compound & space group & theory & result \\
\hline
Sr4MgSi2N6 & Fddd & DFT-r2SCAN & hole mass (along a) 0.66 m_e; hole mass (along c) 8.1 m_e; hole mass (along b) 23 m_e \\
bassanite (Ca2(SO4)2·H2O) & C2 & DFT-r2SCAN & hole mass (at 19° from the normal to the ab plane) 24 m_e; hole mass (along b) 29 m_e; hole mass (at 19° from a) 33 m_e \\
RbTlSnF6 & P-31c & DFT-r2SCAN & hole mass (in the ab plane) 5.0 m_e; hole mass (along c) 2.0 m_e \\
CuScTe2 & R3m & r2SCAN+rVV10 & hole mass (in the ab plane) 0.26 m_e; hole mass (along c) 0.56 m_e \\
NaAgCaCl4 & Imma & r2SCAN+rVV10 & hole mass (along b) 2.7 m_e; hole mass (along c) 3.1 m_e; hole mass (along a) 4.6 m_e \\
FrDyTe4 & P4/nbm & r2SCAN+rVV10 & hole mass (in the ab plane) 0.26 m_e \\
Tm(OH)2Cl & Pnma & r2SCAN+rVV10 & hole mass (along c) 0.76 m_e; hole mass (along a) 3.3 m_e; hole mass (along b) 4.2 m_e \\
Y2GeCl2 & R-3m & r2SCAN+rVV10 & hole mass (in the ab plane) 0.69 m_e; hole mass (along c) 20 m_e \\
Na2TaPN4 & I-4 & DFT-r2SCAN & hole mass (in the ab plane) 2.4 m_e; hole mass (along c) 2.0 m_e \\
C6H8O6 & P21 & r2SCAN+rVV10 & hole mass (along b) 3.8 m_e; hole mass (at 14° from the normal to the ab plane) 19 m_e \\
ordered Cs1.5Na1.5Bi & P3m1 & r2SCAN+rVV10 & hole mass (in the ab plane) 3.8 m_e; hole mass (along c) 23 m_e \\
Ba2ZnAlF9 & Pnma & DFT-r2SCAN & hole mass (along b) 3.7 m_e; hole mass (along a) 43 m_e \\
K2ReOBr5 & I4mm & r2SCAN+rVV10 & hole mass (in the ab plane) 1.4 m_e \\
Cu3InTiSe4 & P2_1/m & DFT-r2SCAN & hole mass (along b) 0.52 m_e; hole mass (along a) 0.77 m_e; hole mass (normal to the ab plane) 10 m_e \\
BaSb2B2O7 & R32 & DFT-r2SCAN & hole mass (in the ab plane) 1.1 m_e; hole mass (along c) 2.0 m_e \\
Sr2MnTiO6 & P4/mmm & r2SCAN+U & hole mass (in the ab plane) 1.4 m_e; hole mass (along c) 4.3 m_e \\
K2AgMnBr5 & Cmc2_1 & r2SCAN+U+rVV10 & hole mass (along a) 4.4 m_e; hole mass (along c) 7.0 m_e; hole mass (along b) 16 m_e \\
Co2NpBr8 & C2/m & r2SCAN+U+rVV10 & hole mass (along b) 0.97 m_e; hole mass (at 17° from [101]) 4.9 m_e \\
C7H5F2NO & P2_1 & r2SCAN+rVV10 & hole mass (along a) 1.4 m_e; hole mass (along b) 8.8 m_e; hole mass (normal to the ab plane) 22 m_e \\
NaGaH4 & Cmcm & DFT-r2SCAN & hole mass (along c) 1.2 m_e; hole mass (along b) 1.3 m_e; hole mass (along a) 2.1 m_e \\
SrS2O7 (strontium disulfate) & P-1 & DFT-r2SCAN & hole mass (at 8° from a) 15 m_e; hole mass (at 11° from [11−1]) 29 m_e \\
C4H2N2NiO5S & P2_1 & r2SCAN+rVV10 & hole mass (along b) 24 m_e; hole mass (along a) 32 m_e \\
Rb2PtCl4 (rubidium tetrachloroplatinate) & P4/mmm & r2SCAN+rVV10 & hole mass (in the ab plane) 19 m_e; hole mass (along c) 4.6 m_e \\
beta-LiAsSe2 & - & DFT-r2SCAN & hole mass (along b) 0.54 m_e; hole mass (at 8° from c) 0.84 m_e; hole mass (at 8° from the normal to the bc plane) 1.4 m_e \\
CeCl3F & C2/m & r2SCAN+rVV10 & hole mass (at 18° from the normal to the bc plane) 1.3 m_e; hole mass (along b) 2.8 m_e; hole mass (at 18° from c) 4.6 m_e \\
LiCrSnF6 & P312 & r2SCAN+U & hole mass (in the ab plane) 3.0 m_e; hole mass (along c) 1.4 m_e \\
CaPbZn2F8 & I-4 & DFT-r2SCAN & hole mass (in the ab plane) 10 m_e; hole mass (along c) 2.3 m_e \\
KNa2ZnF5 & Immm & DFT-r2SCAN & hole mass (along a) 0.80 m_e; hole mass (along b) 8.6 m_e \\
C10H8N2O2S2Sn & P-1 & r2SCAN+rVV10 & hole mass (at 2° from the normal to the ab plane) 2.2 m_e; hole mass (at 2° from a) 7.0 m_e; hole mass (at 2° from the normal to the ac plane) 35 m_e \\
CsK2CrO4 & I-42m & r2SCAN+U & hole mass (in the ab plane) 7.9 m_e; hole mass (along c) 7.2 m_e \\
ZnGaAlSe4 & I-4 & DFT-r2SCAN & hole mass (in the ab plane) 0.92 m_e; hole mass (along c) 0.91 m_e \\
KVO3 (potassium metavanadate) & P2_1/m & DFT-r2SCAN & hole mass (along b) 1.2 m_e; hole mass (at 3° from a) 12 m_e \\